Calculated properties

## Co4MnSe8 [F-43m]
DFT-r2SCAN results
energy difference ΔE = E(AFM) − E(FM) with both states in the same structure: 45.6 meV per magnetic atom
change in the magnetic energy difference (antiparallel minus parallel) per 1% volume increase: 0.89 meV per magnetic atom
ratio of local moment magnitudes in the ferromagnetic state to those in the antiferromagnetic state: 1.02
relative volume difference between parallel and antiparallel spin alignments (parallel minus antiparallel): 0.08 %

## Mn5GaN2 [Cmcm]
DFT-r2SCAN results
energy difference ΔE = E(AFM) − E(FM) with both states in the same structure: -147.0 meV per magnetic atom
change in the magnetic energy difference (antiparallel minus parallel) per 1% volume increase: -6.97 meV per magnetic atom
ratio of local moment magnitudes in the ferromagnetic state to those in the antiferromagnetic state: 0.94

## Mn-Ga compound Mn₃Ga₂ [I4/mmm]
DFT-r2SCAN results
energy difference ΔE = E(AFM) − E(FM) with both states in the same structure: -63.1 meV per magnetic atom
change in the magnetic energy difference (antiparallel minus parallel) per 1% volume increase: 0.69 meV per magnetic atom
ratio of local moment magnitudes in the ferromagnetic state to those in the antiferromagnetic state: 0.99